Computed values

r2SCAN meta-GGA run on zincblende aluminum arsenide, Au atom occupying an Al lattice site (Au_Al) finished: d_min(Au–As), q = -1 = 2.51 Å, Au off-site displacement, q = -1 = 0.09 Å, d_min(Au–As), q = -2 = 2.49 Å, Au off-site displacement, q = -2 = 0.16 Å